When As2Se3 (arsenic(III) selenide) in C2/m, No. 12 is calculated with vdW-DF2, the calculated max. energy gap near EF is 0.821 eV and the calculated occupied-unoccupied gap is 0.821 eV. Measurements on As2Se3 (amorphous) find an optical gap of 1.73 eV (300 K, bulk glass).
When Cu4Hg2Ge2Te7S in P1, No. 1 is calculated with r²SCAN, the formation enthalpy is -0.16 eV atom⁻¹.
We ran r²SCAN on a (110) film of ordered Cd0.5Zn0.5S (about 10 Å thick ({21-30} on the underlying hexagonal axes)) and found that its E_vac − E_CBM is 4.01 eV.
When a (110) film of CaSc4Pd5 (about 9 Å thick (on the ordered crystal's own axes), with Sr for the outermost Ca) is calculated with GGA-PBEsol, the WF is 3.29 eV.
We ran MACE-MPA-0 (machine-learned potential) on neutral interstitial H in K2Mo3As3 in P-6m2, No. 187 (32-atom cell, from the pure elements) and found that its E_form is -0.28 eV.
We ran HSE on a (10-10) slab of Ca6AuSb2 in P-62m, No. 189 (14.2 Å film) (remark: doubtful: it includes the strain energy of another functional's geometry) and found that its γ_surf is 0.53 J/m².
We ran HSE on SrNi2Ga2 in Fddd, No. 70 and found that its density of states within about 0.2 eV of the Fermi energy is 0.433 states/eV per atom.
We ran HISS on Ni2ZnSn2Pb2 in Cm, No. 8 and found that its calculated bandgap energy is 0.00 eV.
We ran r²SCAN on a Cd substitutional on Pd in V2CoPd in P4/mmm, No. 123 (1 in 8) and found that its density of states within about 0.4 eV of the Fermi energy is 0.980 states/eV per atom.
We ran GGA-PBEsol on Rh2Cu in P-3m1, No. 164 and found that its density of states within about 0.4 eV of the Fermi energy is 1.177 states/eV per atom.
When a Pd substitutional on Ni (4-fold site) in Ca2RhNi3Sb4 in C222, No. 21 (1 in 9) is calculated with r²SCAN (remark: doubtful: the k-mesh, or the interpolation on it, may be too coarse), the lattice constant a is 6.303 angstrom and the unit-cell parameter b is 6.351 angstrom.
We ran SevenNet-0 (machine-learned potential) on a Cl substitutional on Se in Pb2Sn2SeTe3 in P1, No. 1 (1 in 4) and found that its substitutional energy is -0.74 eV.
We ran GW (G0W0@HSE06) on LN-type zinc metastannate and found that its calculated max. energy gap near EF is 3.615 eV and its calculated occupied-unoccupied gap is 3.615 eV. Experimentally, it has a band gap of 3.4 eV.
We ran r²SCAN on a (010) slab of SrRh2Bi2 in P2_1/m, No. 11 (9.5 Å film) and found that its density of states within about 0.2 eV of the Fermi energy is 0.666 states/eV per atom.
When Ni3Cu7 in C2/m, No. 12 is calculated with MS-PBEl (remark: doubtful: it includes the strain energy of another functional's geometry), the formation enthalpy is 0.04 eV atom⁻¹.
We ran rev-vdW-DF2 on NbAl5 in C2/c, No. 15 (remark: doubtful: the average over energy may be far from the value at the Fermi level itself, and can even change the other way) and found that its density of states within about 0.4 eV of the Fermi energy is 0.321 states/eV per atom.